Computed values

## rock-salt MgO supercell with 4 of its 16 Mg atoms replaced by Be, single quasirandom supercell, space group P1, (001) film with in-plane lattice fixed to that of NbN
DFT (PBEsol) results
remark: not checked against measurements; the rock-salt cell is far from its ideal form
average in-plane stress σ_avg (> 0 for tension): -0.6 GPa